Simulation summary

Crystal & Symmetry & System & Theory & Remark & Electron affinity χ [eV] \\
\hline
GaInSe2 & P-3m1, no. 164 & two-dimensional crystal, 1 layer & PBE+D3(BJ) & doubtful & 4.4 \\
Ga2TeSe & P63mc, no. 186 & two-dimensional crystal, 3 layers & HSE06@PBE & doubtful & 4.5 \\
Hf2ZrSe2S4 & - & sheet & PBE & - & 5.1 \\
AlScN2(001) surface & I41/amd, no. 141 & 8.4 Å film & RPBE & - & 2.3 \\